First-principles data

LAK run on YSc3In2P3N3 in C2/m (remark: doubtful: it includes the strain energy of another functional's geometry) finished: mixing energy relative to YSc3In2N6 and YSc3In2P6 in the C2/m structure = 206.9 meV atom⁻¹